At the MN15 level, Ag3Ga2InSe6 [I-4, tetragonal] shows a calculated smallest direct gap of 2.310 eV. At the DFT-HSE06 level, In4S4Si [Cc, monoclinic] ([010] axis strained uniaxially by +1%) shows a calculated smallest direct gap of 1.014 eV. At the DFT-HSE06 level, F6SiSr [R-3, rhombohedral] (remark: doubtful: it relaxed to a cell whose proportions differ from the given one's by over 8%) shows a calculated smallest direct gap of 9.538 eV and a median energy of the optical transitions of 20.46 eV. At the HSEsol level, an ultrathin sheet of GeS2Se2Sn shows a calculated smallest direct gap of 1.269 eV. At the DFT-HSE06 level, BeMgO4Zn2 [I-42m, tetragonal] shows a calculated smallest direct gap of 3.930 eV and a hole mass (harmonic mean over directions) of 0.915 m_e. According to HSE06+D3(BJ), CBr4N2S3 [Pna21] (at 1 GPa) has a calculated smallest direct gap of 2.209 eV. At the DFT-HSE06 level, an ultrathin sheet of Hf3S8Ti shows a calculated smallest direct gap of 1.603 eV. At the GW (G0W0@HSE06) level, In5AlGa2PAs7 [Pm] (-1.5% biaxial strain in the (100) plane) shows a calculated smallest direct gap of 0.926 eV.